A free-standing (111) slab, 3.02 nm thick, of ScAl (space group Pm-3m) (31 atomic layers, Al-terminated on both sides, T = 300 K, transport along [10-1], projected onto atomic spheres) was studied in r²SCAN, where its G_surf/G_total (ballistic, surface states having over 75% of their weight within 5 Å of the surface) equals 12 %.